Computed values

CdGaPS (space group R3m, No. 160), S-site F; r²SCAN with HSE06 band edges (remark: further charges may be stable); transition level above valence band (+1/-1) 1.51 eV; transition level below conduction band (+1/-1) 0.62 eV